DFT results

## clean AlN(10-10) surface, surface Al atom (bonded to 3 N, and to Cl of the adsorbate; 0.1 Å above the adsorbate-free surface's top heavy atom) beside reacted HCl (split into Cl (on Al) and H (on N)), adsorbed at an areal density of 1.08/nm²
r2SCAN+rVV10 results
remark: other products may be lower
shortest Al–N bond length: 1.88 Å
max. Al-N bond distance: 1.91 Å
length of the Al-Cl bond to the adsorbed species: 2.14 Å